First-principles data

Q: What does optB88-vdW give for TiPtSiGe [P2_1] ((2,2) superlattice)?
A: The formation energy from the elements is -0.48 eV/atom.

Task: estimate the r2SCAN result for the Ag-Cu-Pd-Sn compound AgCuPdSn [Pm] (remark: doubtful: it includes the strain energy of another functional's geometry).
Answer: formation energy from the elements -0.12 eV/atom

Task: estimate the AM05 result for the Ca-La-Pb compound Ca3La3Pb2 [R-3m] ((1,1) superlattice) (remark: doubtful: it includes the strain energy of another functional's geometry).
Answer: formation energy from the elements -0.34 eV/atom

Q: What does PBE give for PdNiSiGe [Pm] ((1,1) superlattice)?
A: The formation energy from the elements is -0.38 eV/atom.